{"formula": "amorphous As2Se3", "case": "one CO molecule, at one cell's bottleneck, centred 2.23 Å from the nearest atom of the undisturbed glass, closest contact C to Se 3.00 Å", "xc": "transition-state theory on r2SCAN+rVV10", "remark": "not checked against measurements; a learned potential made the glass; a lower path may be missing; uncertain by an order of magnitude or more; a real film may be far more permeable", "log10(P in mol/m/s/Pa) for the given cell, dilute-gas regime, 25 °C": -30.4, "log10(P in mol/m/s/Pa) for the given cell, dilute-gas regime, 200 °C": -24.8, "log10(P in mol/m/s/Pa) for the given cell, dilute-gas regime, 400 °C": -21.8}
{"formula": "non-crystalline HfAl2O5", "case": "one N2 molecule, at one cell's bottleneck, in a ring of 4 Al, 1 Hf and 5 O atoms, centred 1.92 Å from the nearest atom of the undisturbed glass, closest contact N to Hf 2.29 Å", "xc": "transition-state theory on r2SCAN+rVV10", "remark": "not checked against measurements; a learned potential made the glass; for the intact gas, which may also react with the glass; uncertain by an order of magnitude or more; a real film may be far more permeable", "log10(P in mol/m/s/Pa) for the given cell, dilute-gas regime, 25 °C": -87.9, "log10(P in mol/m/s/Pa) for the given cell, dilute-gas regime, 200 °C": -61.3, "log10(P in mol/m/s/Pa) for the given cell, dilute-gas regime, 400 °C": -47.7}